Calculated properties

amorphous SiO₂ with 4.1 OH per 100 Å² of surface, reaction Mo(cht)(CO)3 → Mo(cht)(CO)2* + CO (Mo(cht)(CO)3 = tricarbonyl(cycloheptatriene)molybdenum) at a full inhibitor layer of butylphosphonic acid (bound by BuPO3H2 + OH* → PC4H10O3* + H2O; 3.4 per nm²), at a gas pressure of 10 Pa, in a 1.45 nm² simulation cell by transition-state theory on HSE06-D3(BJ)//r²SCAN+rVV10 (remark: not checked against measurements; from a constrained structure, not a true saddle; one patch of a glass that a learned potential made; the slab has a lower form; with estimated vibrations) → log10 of the rate constant of the reaction from the adsorbed state in s⁻¹ (250 °C) -25.4